Q: What does HSE06 give for the (110) surface of Au8Ag3Ga2 (space group Cmmm) (20.9 Å film)?
A: The DOS near EF (about ±0.2 eV) is 0.222 states/eV per atom.

Q: What does r²SCAN give for Heusler Rh2CuSn (110) (4.3 Å film)?
A: The DOS near EF (about ±0.2 eV) is 1.059 states/eV per atom.

Q: What does PBEsol give for the (010) surface of IrCo (space group Pnma) (8.4 Å film)?
A: The DOS near EF (about ±0.2 eV) is 1.403 states/eV per atom, the electron spin polarization in an energy window around EF is -11.87 % and the maximum local spin moment is 1.486 μ_B.

Q: What does rev-vdW-DF2 give for a sheet of TiS2 (space group R3m) (5 layers)?
A: The DOS near EF (about ±0.2 eV) is 0.543 states/eV per atom.

Task: estimate the LDA result for SmRu2Si2 (space group I4/mmm).
Answer: DOS near EF (about ±0.2 eV) 3.126 states/eV per atom, electron spin polarization in an energy window around EF 81.90 % and maximum local spin moment 5.471 μ_B

Q: What does PBEsol give for TaRu2Fe (110) (space group Fm-3m) (4.3 Å film)?
A: The DOS near EF (about ±0.2 eV) is 1.056 states/eV per atom, the electron spin polarization in an energy window around EF is 4.91 % and the maximum local spin moment is 2.930 μ_B.

Task: estimate the LDA result for a nanosheet of NbMo2Se6 (space group Cm) (2 layers).
Answer: DOS near EF (about ±0.2 eV) 0.483 states/eV per atom

Q: What does OFR2 give for Ru5Pt (space group P-6m2)?
A: The DOS near EF (about ±0.2 eV) is 0.925 states/eV per atom.